DFT results

Calculations on a surface Si atom (bonded to 4 Ni and Si, and to S of the adsorbate; 0.1 Å above the adsorbate-free surface's top heavy atom; one of 2 alike) beside intact adsorbed SF4 on pristine (010) facet of Pnma NiSi (smallest lattice constant b) (coverage 0.89 × 10¹⁴ cm⁻²) with r2SCAN ΔSCF on r2SCAN+rVV10 geometries (remark: its lab check passed, but had no case like this; the thin slab distorts; the surface is metastable, as it has a lower form; at best metastable, as a reacted form is lower) yield a Si 2p3/2 BE (vs. EF, one-point calibration to experiment) of 99.21 eV, a XPS chemical shift of Si 2p3/2 from the substrate component of -0.36 eV, a Si 2p3/2 BE shift from the substrate line (initial-state part only) of -0.25 eV and a relaxation contribution to the Si 2p3/2 chemical shift with respect to the substrate peak of -0.11 eV.
With PBEsol ΔSCF on r2SCAN+rVV10 geometries, we obtain for a surface Si atom (bonded to 3 Co and 3 Si, and to O of the adsorbate; 0.1 Å below the adsorbate-free surface's top heavy atom) beside intact adsorbed tBuOH on bare CoSi2(111), ending in a Si-Co-Si trilayer (coverage 0.91 per nm²) (remark: its lab check passed, but had no case like this) a Si 2p3/2 BE (vs. EF, one-point calibration to experiment) of 99.82 eV and a XPS chemical shift of Si 2p3/2 from the substrate component of 0.24 eV.
With HSE06 ΔSCF on r2SCAN+rVV10 geometries, we obtain for a Si atom (bonded to 2 F, and to O of the surface) of intact adsorbed SiF2 on α-cristobalite SiO2(101) with 2.4 OSiMe3 and 2.4 OH per nm² (coverage 0.61 per nm²) (remark: its lab check passed, but had no case like this; one of several forms of this termination; at best metastable, as a reacted form is lower) a Si 2p3/2 binding energy (referenced to the vacuum level of the adsorbate-free surface, calibrated to one measured line) of 107.64 eV and a XPS chemical shift of Si 2p3/2 from the substrate component of -0.22 eV.
With PBEsol ΔSCF on r2SCAN+rVV10 geometries, we obtain for a Si atom (in Cl5Si2; bonded to 2 Cl and Si, and to 2 Cu of the surface) of reacted Si2Cl6 (split into Cl5Si2 (on Cu) and Cl (on Cu)) on clean Cu(100) (coverage 0.99 × 10¹⁴ cm⁻²) (remark: its lab check passed, but had no case like this; other products may be lower) a Si 2p3/2 BE (vs. EF, one-point calibration to experiment) of 100.99 eV.
Calculations on a Si atom (in H3NSi3; bonded to H and N, and to 2 Ta of the surface) of reacted trisilylamine (split into H3NSi3 (on Ta) and 6 × H (on Ta)) on clean Ta(110) (coverage 0.81 × 10¹⁴ cm⁻²) with PBEsol ΔSCF on r2SCAN+rVV10 geometries (remark: its lab check passed, but had no case like this; other products may be lower) yield a Si 2p3/2 BE (vs. EF, one-point calibration to experiment) of 99.60 eV.
With PBEsol ΔSCF on r2SCAN+rVV10 geometries, we obtain for a surface Si atom (bonded to 3 Ge, and to Cl of the adsorbate; 0.5 Å below the adsorbate-free surface's top heavy atom) beside reacted SiCl4 (split into Cl3Si (on Ge) and Cl (on Si)) on bare Si0.5Ge0.5(100), with buckled dimers (p(2×2)) (coverage 0.82 per nm²) (remark: its lab check passed, but had no case like this; one random arrangement of the alloy; other products may be lower) a Si 2p3/2 binding energy (referenced to the vacuum level of the adsorbate-free surface, calibrated to one measured line) of 105.05 eV and a XPS chemical shift of Si 2p3/2 from the substrate component of 0.76 eV.
Calculations on a surface Si atom (bonded to 3 Si, and to Zr of the adsorbate; 0.2 Å above the adsorbate-free surface's top heavy atom) beside the adsorbed product of the step Si-H* + ZrCp(NMe2)3 → Si-Zr(C5H5)(NMe2)2* + HNMe2 on (2×1)-reconstructed Si(100) surface with each dimer atom capped by one H (coverage 0.85 × 10¹⁴ cm⁻²) with PBEsol ΔSCF on r2SCAN+rVV10 geometries (remark: its lab check passed, but had no case like this; the product may have lower forms) yield a Si 2p3/2 binding energy (referenced to the vacuum level of the adsorbate-free surface, calibrated to one measured line) of 103.70 eV and a XPS chemical shift of Si 2p3/2 from the substrate component of -0.29 eV.
Calculations on a surface Si atom (bonded to 3 N, and to Cl of the adsorbate; 0.3 Å below the adsorbate-free surface's top heavy atom; Si-N 1.70 to 1.76 Å, Si-adsorbate Cl 2.08 Å; one of 2 alike) beside intact adsorbed Si2Cl6 on clean (0001) surface of β-Si₃N₄ (coverage 0.67 × 10¹⁴ cm⁻²) with r2SCAN ΔSCF on r2SCAN+rVV10 geometries (remark: its lab check passed, but had no case like this; the surface is metastable, as it has a lower form; partly dissociated, with a bond stretched by over 18%; at best metastable, as a reacted form is lower) yield a Si 2p3/2 binding energy (referenced to the vacuum level of the adsorbate-free surface, calibrated to one measured line) of 107.85 eV, a XPS chemical shift of Si 2p3/2 from the substrate component of 1.04 eV, a Si 2p3/2 BE shift from the substrate line (initial-state part only) of 1.10 eV and a relaxation contribution to the Si 2p3/2 chemical shift with respect to the substrate peak of -0.06 eV.
Calculations on a Si atom (in C3H9Si; bonded to 3 C, and to Pt of the surface) of the adsorbed product of the step SiHMe3 → SiMe3* + H* on bare Pt(111) (coverage 0.94 per nm²) with PBEsol ΔSCF on r2SCAN+rVV10 geometries (remark: its lab check passed, but had no case like this; the program warned about the relaxation's electronic state; the product may have lower forms) yield a Si 2p3/2 BE (vs. EF, one-point calibration to experiment) of 99.05 eV.
With PBEsol ΔSCF on r2SCAN+rVV10 geometries, we obtain for a Si atom (in Cl5Si2; bonded to 2 Cl and Si, and to O of the surface) of the adsorbed product of the step O-H* + Si2Cl6 → O-Si(SiCl3)Cl2* + HCl (SiCl3 = trichlorosilyl) on Ge(100)-(2×1):H,OH with one of each on every dimer and all OH along the same edge of the row (coverage 0.78 × 10¹⁴ cm⁻²) (remark: its lab check passed, but had no case like this; the product may have lower forms) a Si 2p3/2 binding energy (referenced to the vacuum level of the adsorbate-free surface, calibrated to one measured line) of 107.09 eV.
With PBEsol ΔSCF on r2SCAN+rVV10 geometries, we obtain for a Si atom (bonded to 3 Cl and Si, and to 2 O of the surface) of intact adsorbed Si2Cl6 on amorphous HfO₂ bearing 6.7 OH groups per square nanometer (coverage 0.84 × 10¹⁴ cm⁻²) (remark: its lab check passed, but had no case like this; one small patch, and a learned potential made the glass; at best metastable, as a reacted form is lower) a Si 2p3/2 binding energy (referenced to the vacuum level of the adsorbate-free surface, calibrated to one measured line) of 106.75 eV.
Calculations on a Si atom (in Cl5Si2; bonded to 3 Cl and Si) of the adsorbed product of the step O-H* + Si2Cl6 → O-Si(SiCl3)Cl2* + HCl (SiCl3 = trichlorosilyl) on hydroxylated bixbyite In₂O₃(111) surface with 3.4 bridging OH groups per nm² (coverage 0.56 × 10¹⁴ cm⁻²) with r2SCAN ΔSCF on r2SCAN+rVV10 geometries (remark: its lab check passed, but had no case like this; the product may have lower forms) yield a Si 2p3/2 binding energy (referenced to the vacuum level of the adsorbate-free surface, calibrated to one measured line) of 106.87 eV.
With r2SCAN ΔSCF on r2SCAN+rVV10 geometries, we obtain for a surface Si atom (bonded to 3 C, and to Cl of the adsorbate; 0.2 Å below the adsorbate-free surface's top heavy atom; one of 2 alike) beside reacted BCl3 (split into BCl2 (on C and Si) and Cl (on Si)) on 4H-SiC slab with a bare (112̄0) face (coverage 0.93 × 10¹⁴ cm⁻²) (remark: its lab check passed, but had no case like this; other products may be lower) a Si 2p3/2 binding energy (referenced to the vacuum level of the adsorbate-free surface, calibrated to one measured line) of 105.83 eV, a XPS chemical shift of Si 2p3/2 from the substrate component of 0.30 eV, a Si 2p3/2 BE shift from the substrate line (initial-state part only) of 0.19 eV and a relaxation contribution to the Si 2p3/2 chemical shift with respect to the substrate peak of 0.11 eV.
Calculations on a Si atom (bonded to F and 3 C) of intact adsorbed SiMe3F on clean Mo(110) (coverage 0.89 × 10¹⁴ cm⁻²) with r2SCAN ΔSCF on r2SCAN+rVV10 geometries (remark: its lab check passed, but had no case like this; at best metastable, as a reacted form is lower; the hole is probably overscreened in this small cell) yield a Si 2p3/2 BE (vs. EF, one-point calibration to experiment) of 102.02 eV.
With HSE06 ΔSCF on r2SCAN+rVV10 geometries, we obtain for a Si atom (in Cl2HSi; bonded to H and 2 Cl, and to O of the surface) of reacted SiHCl3 (split into Cl2HSi (on Cu and O) and Cl (on Cu)) on clean Cu₂O(111) slab (coverage 0.81 × 10¹⁴ cm⁻²) (remark: its lab check passed, but had no case like this; another termination may be more stable; the surface is metastable, as it has a lower form; includes a rearrangement of the slab; other products may be lower; less sure, as electrons probably drifted into a level that the hole pulls down) a Si 2p3/2 binding energy (referenced to the vacuum level of the adsorbate-free surface, calibrated to one measured line) of 108.28 eV.
Calculations on a Si atom (bonded to 3 Cl and Si) of intact adsorbed Si2Cl6 on clean monoclinic ZrO₂(1̄11) surface (coverage 0.75 × 10¹⁴ cm⁻²) with r2SCAN ΔSCF on r2SCAN+rVV10 geometries (remark: its lab check passed, but had no case like this; at best metastable, as a reacted form is lower) yield a Si 2p3/2 binding energy (referenced to the vacuum level of the adsorbate-free surface, calibrated to one measured line) of 107.50 eV.
With RPBE ΔSCF on r2SCAN+rVV10 geometries, we obtain for a surface Si atom (bonded to Si and 4 Ti, and to Zr of the adsorbate; 0.3 Å below the adsorbate-free surface's top heavy atom) beside intact adsorbed Zr(NMe2)4 on bare C54-TiSi2(001) (coverage 0.64 per nm²) (remark: its lab check passed, but had no case like this; the thin slab distorts; the surface is metastable, as it has a lower form; a bond of the surface opens) a Si 2p3/2 BE (vs. EF, one-point calibration to experiment) of 98.80 eV and a XPS chemical shift of Si 2p3/2 from the substrate component of -0.27 eV.
Calculations on a Si atom (bonded to 3 H, and to O of the surface) of intact adsorbed SiH4 on hydroxylated wz-ZnO(0001) (5.6 μ-OH nm⁻²) (coverage 0.92 × 10¹⁴ cm⁻²) with PBEsol ΔSCF on r2SCAN+rVV10 geometries (remark: its lab check passed, but had no case like this; the slab has an unscreened polarization field; the slab's own field lowers the top's lines by roughly 0.2 eV against the substrate's; at best metastable, as a reacted form is lower; a bond of the surface opens) yield a Si 2p3/2 binding energy (referenced to the vacuum level of the adsorbate-free surface, calibrated to one measured line) of 104.14 eV.
With RPBE ΔSCF on r2SCAN+rVV10 geometries, we obtain for a Si atom (in C4H12NSi; bonded to N and 2 C, and to 2 Ta of the surface) of reacted SiMe2(NMe2)2 (split into C4H12NSi (on Ta) and C2H6N (on Ta)) on bare θ-TaN(0001), ending in Ta (coverage 1.12 × 10¹⁴ cm⁻²) (remark: its lab check passed, but had no case like this; the surface is metastable, as it has a lower form; other products may be lower) a Si 2p3/2 BE (vs. EF, one-point calibration to experiment) of 100.24 eV.